Computed values

1. Mo (Im-3m), Ru-O pair (Ru on Mo's site and interstitial O), 108-site supercell, 4.84 Å apart, sharing 1 host neighbour, O beside 6 Mo: r2SCAN meta-GGA change in the relaxation volume on pairing -0.4 Å³, largest displacement of a host atom 0.43 Å, Bader charge of Ru -0.80 e, shortest Ru-Mo distance 2.68 Å, displacement of Ru off the lattice site 0.16 Å, Bader charge of O -1.28 e